Calculated properties

GaN (P63mc), ordered alloy with Al on 1 of 6 Ga sites, wurtzite structure, neutral Ga5AlN6 cell of symmetry P31m, in tension along [0001], other stresses relaxed; r²SCAN; volume change at 1% tensile strain: 0.6 %; volume change at 2.5% tensile strain: 1.6 %; volume change at 5% tensile strain: 3.4 %; volume change at 7.5% tensile strain: 5.2 %; volume change at 10% tensile strain: 7.4 %; volume change at 12.5% tensile strain: 9.6 %
C54 TiSi2(001) / 4 atomic planes of rock-salt TiN(001) / C54 TiSi2(001) junction, listed from the bottom up, matched at 5:12:5 surface cells, strained by up to 3.9%, each crystal's close-packed rows turned from the last one's by 15° then 15°, with a the shortest axis and c the longest; r²SCAN (remark: an idealized interface); net QTAIM charge per unit area of the lower TiSi₂: -1.1 e/nm²; σ_Bader(TiN): 2.2 e/nm²; Q_Bader/A of the upper TiSi₂: -1.1 e/nm²
monoclinic HfO₂ (P2₁/c), F_O–Hᵢ center, charge -2, at a 4-fold site of O, C1 symmetry; r²SCAN; smallest bond length r(H–Hf) at the defect centre: 1.922 Å; smallest bond length r(F–Hf) at the defect centre: 2.087 Å; net μ_spin: 0 μB
bare W(110), surface W atom (bonded to 10 W, and to Br of the adsorbate; level with the adsorbate-free surface's top heavy atom; one of 2 alike) beside reacted HBr (split into Br (on W) and H (on W)), coverage 0.88 per nm²; r2SCAN ΔSCF on r2SCAN+rVV10 geometries (remark: its lab check passed, but had no case like this; other products may be lower); tungsten 4f7/2 electron binding energy below the Fermi level after calibration against a single experimental peak: 31.21 eV; W 4f7/2 relative binding energy (substrate line set to zero): -0.18 eV; W 4f7/2 core-level shift excluding final-state screening, relative to the same line of the substrate: 0.02 eV; final-state (screening) contribution to the W 4f7/2 binding energy shift from the substrate line: -0.20 eV
gas-phase dissociative electron attachment e⁻ + Me2NNH2 → CH3NNH2⁻ + CH3, parent molecule: 1,1-dimethylhydrazine; ωB97M-V//ωB97X-D3(BJ) (remark: not checked against measurements); E_th (thermochemical, 0 K): 2.84 eV
GaAs:S (F-43m, [S] = 1.4×10²¹ cm⁻³, 6.25% of the As sublattice), periodic array of neutral dopants, at the undoped r2SCAN lattice, no spin-orbit coupling; TASK on r2SCAN geometries (remark: the same calculation in HSE06 missed its lab check); theoretical doped-minus-undoped band gap difference using the host-like band edges: -0.096 eV
cubic Ta (Im-3m), in tension along [221], other stresses relaxed; GGA-PBEsol (remark: the same calculation in r2SCAN missed its lab check; in r2SCAN an instability sets in before the peak); ideal strength in tension (first peak of the true stress vs. strain curve): 27.5 GPa
In₂O₃ in the amorphous phase, In atom (bonded to 5 O at 2.09 to 2.19 Å), defect-free, quenched sample 2; r²SCAN (remark: such values missed their lab check, which had only other elements; a learned potential made the glass; the sign means little, as η is near 1); quadrupole coupling constant C_Q of ¹¹⁵In: -147 MHz; EFG asymmetry parameter η: 0.96
monoclinic (P21/c) HfO2 with Te on 6.25% of the cation sites, stress-free, one quasi-random Hf30Te2O64 cell; r2SCAN+rVV10; theoretical density: 9.920 g/cm^3; effective infrared-active mode frequency: 337 cm⁻¹
FCC Cu (111)/C40 VSi₂ (0001) heterostructure, listed from the bottom up, matched at 3:1 surface cells, strained by up to 1.7%, close-packed rows parallel; LDA + Landauer transport (remark: the same calculation in r2SCAN missed its lab check on sharp joins of pure metals; an idealized interface; its magnetic state is unsure); Sharvin-corrected specific resistance: 3.00 fΩ m²; mean probability of electron backscattering into the lower Cu for incidence from that side: 80.6 %; mean backscattering probability for electrons from the upper VSi₂: 50.0 %; conductance per area from the Landauer formula: 0.2175 ×10¹⁵ S/m²
wurtzite AlN with 8.33% Dy on the cation sublattice, stress-free, one quasi-random Al44Dy4N48 cell, uniform polarization reversal through the layered hexagonal structure; HSE06 on r2SCAN+rVV10 geometries (remark: not checked against measurements); polarization switching barrier: 220.5 meV per formula unit
β-Si3N4(0001) with 6.0 NH2 and 6.0 NH per nm², surface Si atom (bonded to 4 N; 1.4 Å below the surface's top heavy atom; one of 9 alike); r2SCAN on r2SCAN+rVV10 geometries; Bader charge on Si in the ground state: 3.09 e; Bader charge on Si in the core-hole state, including the charge of the hole: 3.10 e